HSE06 run on monoclinic TaLi₂RbSi₄O₁₂ (C2) finished: calculated smallest direct gap = 6.49 eV
HSE06 run on triclinic W₂ULi₂O₁₀ (P1̄) finished: calculated smallest direct gap = 4.63 eV
HSE06 run on Ca2Be3SnAs4 (R-3m) finished: calculated smallest direct gap = 1.15 eV
HSE06 run on AgHgVO4 (C2/c) finished: calculated smallest direct gap = 2.90 eV, calculated energy gap including spin-orbit interaction = 2.88 eV
HSE06+D3 run on trigonal Bi₄GeS₇ (P3̄m1) finished: calculated smallest direct gap = 1.06 eV, calculated energy gap including spin-orbit interaction = 0.48 eV, ρ_calc = 6.60 g/cc, energy relative to competing phases = 65 meV atom⁻¹
HSE06 run on orthorhombic Cs₃KSO₄Te (Pmn2₁) finished: calculated smallest direct gap = 3.28 eV, ρ_calc = 3.73 g/cc, energy relative to competing phases = 22 meV atom⁻¹
HSE06 run on tetragonal Sr₁₁Si₄O₁₉ (I4̄m2) finished: calculated smallest direct gap = 3.77 eV
HSE06 run on orthorhombic AlGa₂InAs₄ (Pmn2₁) finished: calculated smallest direct gap = 1.42 eV